InPbTl3Te3 (Fmm2) was studied in r²SCAN+rVV10, where its bulk modulus equals 31 GPa.

Ir2NdB2 (Fddd) was studied in PBE, where its bulk modulus equals 193 GPa.